Computed values

N5Ta3W2 in No. 38
functional: r2SCAN meta-GGA
formation energy: -0.87 eV per atom

CdPbS2 in No. 115
functional: DFT (PBE)
formation energy: -0.46 eV per atom

GaVCGe in R3m
functional: DFT (PBEsol)
formation energy: 0.50 eV per atom

Nb2PtNiSi2 in P21/m
functional: DFT (PBEsol)
formation energy: -0.84 eV per atom

Gd3GeNaS7 in No. 173
functional: PBE+U
formation energy: -1.79 eV per atom

B1-MoN in Fm-3m
functional: PET-OMAD-S (machine-learned potential)
remark: doubtful: it includes the strain energy of another functional's geometry
formation energy: -0.23 eV per atom
observed: MoN (phase not stated): formation enthalpy -17 kcal/mol

ordered PbHf0.5Ti0.5O3 in No. 160
functional: DFT (PBE)
remark: doubtful: it includes the strain energy of another functional's geometry
formation energy: -2.44 eV per atom

AsB3NP in No. 8
functional: MACE-MPA-0 (machine-learned potential)
formation energy: -0.08 eV per atom

ordered Mg0.5Zn0.5Te in No. 115
functional: PET-OMAD-S (machine-learned potential)
formation energy: -0.60 eV per atom

PtSe in No. 194
functional: DFT (PBEsol)
formation energy: -0.07 eV per atom

Ge2N8SiZr3 in No. 6
functional: AM05
formation energy: -0.95 eV per atom

C3Si5 in No. 156
functional: PET-MAD-S 1.6 (machine-learned potential)
formation energy: 0.22 eV per atom

ScAlSi in P-6m2
functional: DFT (PBE)
formation energy: -0.46 eV per atom

V9Au2Al in Pmmm
functional: DFT (PBE)
formation energy: -0.10 eV per atom

Ru2GeSi in P21
functional: DFT-LDA
remark: doubtful: it includes the strain energy of another functional's geometry
formation energy: -0.46 eV per atom

RuCoNiSi6 in P3m1
functional: PET-OMat-S (machine-learned potential)
formation energy: -0.37 eV per atom

O2SnZn in No. 129
functional: MACE-MPA-0 (machine-learned potential)
remark: doubtful: it includes the strain energy of another functional's geometry
formation energy: -1.31 eV per atom

Sr3Zr3In2C2 in P-4m2
functional: rev-vdW-DF2
formation energy: -0.09 eV per atom

Sb2VW in No. 187
functional: DFT (PBE)
formation energy: 0.36 eV per atom

Mo2N4TaW in No. 25
functional: PET-OMAD-S (machine-learned potential)
formation energy: -0.70 eV per atom

ordered Ti0.5Zr0.5WSi2 in No. 25
functional: DFT-LDA
formation energy: -0.31 eV per atom

In2N2S2Zr in No. 187
functional: DFT (PBE)
formation energy: -0.37 eV per atom

MgO6Sn5 in No. 6
functional: PBE+D3(BJ)
formation energy: -1.52 eV per atom

CrNb2O7 in No. 8
functional: PBE+U
formation energy: -2.69 eV per atom